At the DFT-PBEsol level, the band of the skeletal bend at C bonded to Mo and O (mixed with the skeletal bend at Mo bonded to five C and O; skeletal bend at O bonded to C and Hf; the 3rd highest in wavenumber of 3 such; 4 modes per cell) at the reacting site after the step Mo(CO)6 → Mo(CO)5* + CO on OH-covered monoclinic HfO₂(1̄11) (2.3 terminal OH nm⁻², 2.3 bridging OH nm⁻²) (A_cell = 1.3 nm²) (remark: not checked against measurements; the product may have lower forms; rough, from few k-points) shows an integrated IR absorption intensity per cell, summed over both in-plane polarisations of 110 km/mol. At the PBEsol on HSE06 geometries level, interstitial oxygen in gallium nitride (charge -1, spin 1/2, about Cs symmetry, nucleus: Ga with 4 N at 1.95 to 1.99 Å, 4.31 Å from the atom with the most spin, mean of 2 alike) (remark: this charge is never the stable one; the isotropic part lacks core polarization) shows an isotropic hf interaction constant a of ⁶⁹Ga of -5.43 MHz and a dipolar hyperfine coupling T(⁶⁹Ga) (A∥ = A_iso + 2T) of 1.20 MHz. According to scalar-relativistic r²SCAN, the isolated neutral Na–Mo diatomic system (putative electronic ground state) has an energy of the second-lowest electron configuration found relative to the lowest at r = 2.2 Å of 0.75 eV, an energy of the second-lowest electron configuration found relative to the lowest at r = 2.4 Å of 0.72 eV and an energy of the second-lowest electron configuration found relative to the lowest at r = 2.6 Å of 0.68 eV. According to DFT-r2SCAN, an O atom (bonded to 2 In and 2 Zn at 1.97 to 2.40 Å) in amorphous ternary oxide containing indium and zinc in a mole ratio of 1 to 1 (non-defective cell, melt-quench realization 2) (remark: such values missed their lab check; a learned potential made the glass) has a ¹⁷O quadrupole coupling constant (C_Q) of 3.73 MHz and an EFG asymmetry parameter η of 0.39. At the r²SCAN on HSE06 geometries level, the hafnium vacancy in ordered Hf₀.₅Zr₀.₅O₂ in #7 (polar orthorhombic phase, Hf and Zr in alternate (001) planes, charge -1, spin 1/2, about C1 symmetry, nucleus: Zr with 7 O at 2.07 to 2.42 Å, 3.26 Å from the atom with the most spin) (remark: the state is in doubt; the isotropic part lacks core polarization; in a test radical the isotropic part was over 25% off the all-electron value) shows a ⁹¹Zr anisotropic hyperfine coupling constant b (A∥ = a + 2b) of 0.09 MHz. According to r²SCAN+rVV10, O3 adsorbed on α-cristobalite SiO2(101) with 4.9 Si-CH3 per nm² (coverage 0.61 per nm², intact) (remark: at best metastable, as a reacted form is lower in r2SCAN+rVV10) has an energy cost of deforming the surface to its adsorbed geometry of 0.02 eV, a deformation energy of the adsorbate of 0.00 eV, an interaction energy of the strained adsorbate and surface in the distortion/interaction analysis of -0.26 eV, an E_ads,nl (nonlocal dispersion part of the adsorption energy) of -0.17 eV, a ΔZPVE upon adsorption of 0.03 eV and a top harmonic vibrational wavenumber of the adsorbate of 1228 cm-1. At the r²SCAN+rVV10 level, one CO2 molecule in amorphous organosilicate dielectric (SiCOH) averaging 0.33 methyl groups per silicon atom (simulated as Si₃₀C₁₀O₅₅H₃₀) (closest guest–host pair C···H at 2.37 Å, in one cell's bottleneck centred 1.24 Å from the nearest atom of the glass without the guest) (remark: not checked against measurements; the glass is a bond-switching model; one of the path's saddles is unconfirmed, so the barrier may be too low) shows a bottleneck energy of the easiest permeation path through the glass, relative to the permeant in vacuum of 0.14 eV, a percolation barrier for diffusion through the glass, measured from the deepest site of 0.55 eV and a zero-point energy correction to the permeation barrier of 0.03 eV. At the r²SCAN+rVV10//rev-vdW-DF2 level, the reaction Ru(PhEt)* + O* → Ru(cyclo[C(CHCH3)CHCHCHCHCH])* + OH* on Ru(0001) (PhEt: ethylbenzene) (remark: the same calculation in rev-vdW-DF2 missed its lab check; the barrier may be too low, as DFT didn't follow the whole path) shows an Ea relative to separately adsorbed reactants of 1.53 eV. At the rev-vdW-DF2 level, the reaction Mo(CH3NCH2)(N(CH3)2)3* → Mo(N(CH3)2)3* + CH3NCH2* on Si-terminated tetragonal MoSi2(112) (remark: this method puts whole depositions too far uphill) shows a reaction energy at infinite separation of the adsorbed species of -1.80 eV. At the optB88-vdW//rev-vdW-DF2 level, Ni(cyclo[CCHCHCHCH])(CH₂CHCH₂)* dissociation to Ni(CH₂CHCH₂)* + cyclo[CCHCHCHCH]* over the Al/Ni-terminated (110) facet of NiAl (remark: this method puts whole depositions too far uphill) shows a reaction energy at infinite separation of the adsorbed species of 0.23 eV. According to optB88-vdW//rev-vdW-DF2, Al(CH₃O)(CH₃)₂ adsorbed on the Al-terminated Al₃Ta(110) surface (remark: the same calculation in rev-vdW-DF2 missed its lab check on binding energies) has a harmonic ΔG_ads at 200 °C, 10 Pa of -0.52 eV, a harmonic ΔG_ads at 300 °C, 10 Pa of -0.22 eV and a harmonic ΔG_ads at 400 °C, 10 Pa of 0.07 eV. According to HSE06 on r²SCAN geometries, an O atom (bonded to 1 Ga and 3 Zn; to 1 In, 1 Ga and 2 Zn without the defect; 3.63 Å from the defect) at interstitial H (charge -1; as H on metal; nearest metals In at 1.8 Å, In at 2.5 Å, In at 2.9 Å, In at 3.2 Å and Zn at 3.3 Å) in amorphous phase of In-Ga-Zn-O with 2:1:3 cation stoichiometry (remark: such values missed their lab check; a learned potential made the glass; usually not the lowest form at this charge; the sign means little, as η is near 1) has a ¹⁷O quadrupole coupling constant (C_Q) of 1.82 MHz. According to RPBE//rev-vdW-DF2, the reaction CH3N(CH2)CH2* → CH3N(CH)CH2* + H* on Al/Rh-terminated RhAl(110) (remark: not checked against measurements) has a reaction energy at infinite separation of the adsorbed species of -0.12 eV. At the DFT-r2SCAN level, the 13 O atoms (those within 4 Å of the defect) at an O vacancy (charge 0; the missing O was bonded to 2 In and 1 Zn; nearest metals In at 1.7 Å, In at 2.0 Å, Zn at 2.6 Å, Ga at 3.4 Å and Ga at 3.7 Å) in InGaZnO₄ with an amorphous structure (remark: not checked against measurements; a learned potential made the glass) shows an average initial-state O 1s BE shift vs. the same atoms in the defect-free cell of 0.03 eV. According to PBE0-D3(BJ)//ωB97X-D3(BJ), the gas-phase ion-pair formation e⁻ + ZnMeCl → ZnCl⁻ + CH3⁺ + e⁻ (remark: not checked against measurements) has a thermochemical threshold Eth(0 K) of 11.03 eV. At the DFT-r2SCAN level, the recoil ejection of O from the surface of bare α-Al2O3(0001) (O atom 0.14 Å below the topmost atom, with 3 O-Al bonds to the surface, recoil along the outward surface normal, 1.37 nm² cell, 0 K) shows a mean length of its O-Al bonds to the surface (before the kick) of 1.79 Å, a net Bader charge of the kicked oxygen atom prior to recoil of -1.64 e and a mean Bader charge on the bonded Al neighbors before the kick of 2.49 e. At the optB88-vdW//r²SCAN+rVV10 level, the reaction [C4H9O3P]H* + MoCl5 → [C4H9O3P]MoCl4* + HCl at a full inhibitor layer of butylphosphonic acid (bound by BuPO3H2 → PC4H10O3* + ½ H2; 5.4 per nm²) on Cu(111) (clean surface) (slab cell with a surface area of 1.48 nm²) (remark: not checked against measurements; from a constrained structure, not a true saddle) shows a TS energy relative to separated reactants of 2.82 eV. At the r²SCAN with semicore states level, an In atom (bonded to 6 O at 2.13 to 2.25 Å) in amorphous ternary oxide containing indium and zinc in a mole ratio of 1 to 5 (non-defective cell, melt-quench realization 2) (remark: such values missed their lab check, which had only other elements; a learned potential made the glass) shows a ¹¹⁵In quadrupolar coupling constant C_Q of 91 MHz. At the optB88-vdW//r²SCAN+rVV10 level, the reaction MoO2Cl2 → MoOCl2* + O* on H-terminated Si(100)-(2×1), one H per surface dimer atom (slab cell with a surface area of 1.18 nm²) (remark: not checked against measurements; the path was followed in a higher electronic state) shows a ΔE, separated reactants → adsorbed products, annealed surface of -0.83 eV. At the r²SCAN-D4/SMD//B3LYP-D4 level, the breaking of the Y-O bond in a cluster model of Y₂O₃, Y(OH)F(H₂O)-OY(OH)₂(H₂O), on reaction with H₃PO₄ in the aqueous phase (3 added explicit waters, c(etchant) = 1 mol/L, via initial addition of the new group to the metal) (remark: this method missed its lab check; the vibrations don't confirm a saddle; includes the metal's uptake of water; the metal may hold too few waters; forms with a further bridge, which can be much lower, were left out) shows a TS4 Gibbs energy ΔG referenced to the separate reactants at 25 °C (Y–O bond rupture) of -139.6 kJ mol⁻¹. According to DFT-r2SCAN, N_O in amorphous In-Ga-Zn-O (In:Ga:Zn = 3:2:1) (O site, original bond lengths Ga–O 1.91 Å, In–O 2.17 and 2.21 Å, Zn–O 2.24 Å) (remark: a learned potential made the glass; not checked against measurements, and a related check on crystals missed; a single hole may be bound too weakly; one site in one model) has an effective correlation energy U_eff of 0.43 eV. At the binary-encounter-Bethe (BEB) theory on Hartree-Fock orbitals with an ωB97M-V threshold level, gaseous CF2=CFCH=CH2 (name: 1,1,2-trifluoro-1,3-butadiene) (remark: not checked against measurements) shows a total electron-impact ionization cross section at 70 eV of 9.71 Å², a total electron-impact ionization cross section at 100 eV of 10.1 Å², a total electron-impact ionization cross section at 200 eV of 8.78 Å², a total electron-impact ionization cross section at 500 eV of 5.57 Å² and a total electron-impact ionization cross section at 1000 eV of 3.49 Å². According to DFT-r2SCAN, the vacancy-hydrogen pair (V_C–Hᵢ) in diamond (carbon) (lowest-energy configuration for each charge state) has a (+1/0) charge transition level above the VBM of 0.19 eV, a pressure coefficient of the energy separation from the VBM up to the (+1/0) level of 0 meV/GPa and a shift per unit pressure of the (+1/0) trap depth measured from the conduction band edge, EC − ET of 5 meV/GPa. At the ωB97X-D3(BJ) level, gaseous GeF4(OMe2) (name: (dimethyl ether)tetrafluorogermanium) shows a Hirshfeld atomic charge of Ge of 0.66 e, a minimum Hirshfeld charge on a single F atom of -0.25 e, a most positive Hirshfeld charge on a single F atom of -0.21 e and a Hirshfeld charge on the dimethyl ether ligand of 0.23 e. According to harmonic transition-state theory on RPBE//rev-vdW-DF2, CH₃CCH* dissociation to CH₃C* + CH* on Al₃Ti(110)-Al has a 200 °C forward rate constant, log10(k/s⁻¹) of 3.6, a 300 °C forward rate constant, log10(k/s⁻¹) of 5.3, a 400 °C forward rate constant, log10(k/s⁻¹) of 6.4, a log₁₀(k_−1/s⁻¹), reverse step, per site with θ = 1 for each reacting adsorbate, T = 300 °C of 7.8 and a log₁₀ of the surface reaction probability per collision from the gas phase at 300 °C of -3.1. At the r²SCAN+rVV10 level, Pca2_1 Hf₀.₅Zr₀.₅O₂:(La,Sc) with 3.12% La and 3.12% Sc on the cation sublattice and 1.56% charge-compensating V_O on the O sublattice (zero pressure, one Hf₁₅Zr₁₅LaScO₆₃ SQS) (remark: not checked against measurements) shows an a-axis lattice constant of 5.258 Å, a lattice constant b of 5.046 Å and a lattice constant c of 5.086 Å. According to ωB97M-V//ωB97X-D3(BJ), the gas-phase electron-impact dissociative ionization Si(GeH₃)Cl₃ + e⁻ → GeH₃⁺ + SiCl₃ + 2e⁻ (remark: not checked against measurements) has a thermochemical threshold Eth(0 K) of 11.07 eV. According to r²SCAN+rVV10, the reaction Cu* + 2 HCOOH(g) → Cu vacancy holding 2 H + Cu(HCOO)2(g) at a top Cu atom (originally bonded to 3 O) on bare CuO(111) surface (A = 1.39 nm² per surface cell) (remark: this method missed its lab check on which materials etch; another spin state is close in energy; r2SCAN+rVV10 distorts this crystal's cell) has an overall reaction energy, normalised to the number of atoms removed of -0.07 eV. At the r²SCAN + Landauer transport level, interstitial O at a high-Σ asymmetric grain boundary in bcc W (Σ75, (3 4̄ 0)/(2 1̄1 10), 52.2°) (MLIP stability rank 38/117 (rank 1 most stable), solute coverage 0.66 atoms/nm²) (remark: this method missed its lab check on pure metals' clean boundaries) shows a solute-induced increase in specific grain boundary resistance of 0.080 fΩ m², an AR of 1.70 fΩ m², a R̄ (incident from (3 4̄ 0) grain) of 57.9 %, a R̄ (incident from (2 1̄1 10) grain) of 58.3 % and an areal Landauer conductance of 0.3416 ×10¹⁵ S/m². According to PBE0-D3(BJ)//ωB97X-D3(BJ), gaseous Y(NH2) (name: amidoyttrium) (remark: not checked against measurements) has an IP_vert of 5.90 eV and an ionization energy (adiabatic) of 5.87 eV. At the DD-r²SCAN level, interstitial Fe in β-Si3N4 in P63/m (net spin 3 μB at charge -1 and 2 μB at charge -2, in a metastable form at charge -2) (remark: such values missed their lab check) shows a vertical emission energy for radiative capture of an electron by the defect in charge state -1 of 0.46 eV, an optical ionization energy (vertical) for electron detrapping from charge -2 of 1.85 eV, a classical (Franck-Condon) emission energy for radiative hole capture at charge -2 of 5.10 eV and a vertical optical ionization energy, hole to the valence band, initial charge state -1 of 6.49 eV. According to r²SCAN+rVV10, the reaction [C6H13S]* + MoCl5 → Cl* + [C6H13S]MoCl4 at a full inhibitor layer of hexanethiol (bound by HexSH → C6H13S* + ½ H2; 5.6 per nm²), less one molecule per cell, on bare TiN(100) (1.78 nm² cell) (remark: not checked against measurements) has an E(separated products) − E(separated reactants) of -0.25 eV.